Calculated properties

Crystal  Symmetry  Method  E$_{f}$ [eV per atom]
HfGe$_{2}$  I4/mmm  PET-OMat-S (machine-learned potential)  -0.24